PdPtSi (#129) / DFT-HSE06 / calculated E_gap 0.0 eV
NiPt₆In (#123), +2% biaxial strain in the (100) plane, other dimensions held / DFT-r2SCAN / calculated E_gap 0.0 eV
Cr₄Zn₂CAs (#164) / HISS / calculated E_gap 0.0 eV
In₂F₃ (#12), -0.75% biaxial strain in the (001) plane / DFT-r2SCAN / calculated E_gap 1.2 eV
HfZr5N5 (C2/m) / MS-B86bl / calculated E_gap 0.0 eV
SnPb₉Si₂ (#115) / DFT-HSE06 / calculated E_gap 0.0 eV
Ca₂OF₂ (#164) / DFT-r2SCAN / calculated E_gap 5.7 eV
K₂AgLaCl₆ (#225) / HSE06@PBE / calculated E_gap 4.6 eV
Zr₃TiHf₂Ge₄ (#38) / rev-vdW-DF2 / calculated E_gap 0.0 eV
MgVN₂ (#194) / DFT (LDA) / calculated E_gap 0.0 eV
Sr2CuF8 (C2/m) / DFT-r2SCAN / calculated E_gap 0.0 eV
rock-salt RbF / DFT-PBEsol / calculated E_gap 5.6 eV [expt.: band gap = 10.3 eV (NaCl structure)]